TiZrCa2O6 (C2/m) by rigid-ion Morse (force field) (remark: doubtful: the cell and its end members may not have kept one structure) → energy of mixing from CaTiO3 and CaZrO3 in the Imma structure 6.992 meV/atom